Simulation summary

When the reaction O-[C3H9Si]* + HfI4 → O-HfI3* + [C3H9Si]I at a full inhibitor layer of (dimethylamino)trimethylsilane (bound by SiMe3(NMe2) + H* → SiC3H9* + C2H7N; 2.8 per nm²) on amorphous SiO2 with 4.1 OH per nm² (1.45 nm² cell, gas at 10 Pa) is calculated with transition-state theory on ωB97M-V//r2SCAN+rVV10 (remark: not checked against measurements; one patch of a glass that a learned potential made; the slab has a lower form; with estimated vibrations), the decadic logarithm of the rate coefficient in s⁻¹ for reaction out of the adsorbed state at 250 °C is -2.8.
We ran transition-state theory on rev-vdW-DF2//r2SCAN+rVV10 on the reaction O-[C4H12NSi]* + MoOCl4 → O-MoCl4(O[C4H12NSi])* at a full inhibitor layer of bis(dimethylamino)dimethylsilane (bound by SiMe2(NMe2)2 + H* → SiC4H12N* + C2H7N; 1.8 per nm²) on amorphous Al₂O₃ surface with an OH density of 7.2 nm⁻² (1.11 nm² cell, gas at 10 Pa) (remark: not checked against measurements; from a constrained structure, not a true saddle; one patch of a glass that a learned potential made; the slab has a lower form; with estimated vibrations) and found that its decadic logarithm of the rate coefficient in s⁻¹ for reaction out of the adsorbed state at 400 °C is 1.6.